First-principles data

harmonic phonons in HSE06 (with PBEsol+U's Born charges) predicts that NaMnSi2O6 (C2/c) has an average vibrational frequency calculated with the HSE06 hybrid functional of 475 cm^-1, a harmonic ZPVE at the HSE06 level of 88.3 meV atom⁻¹, a lowest phonon frequency at cell-doubling wavevectors (HSE06, negative if imaginary) of 84 cm^-1, a phonon ω_max (HSE06) of 1147 cm^-1, a one-dimensional root-mean-square displacement of oxygen at 0 K (HSE06) of 0.0548 Å and a ⟨F⟩_O (HSE06) of 332 N/m.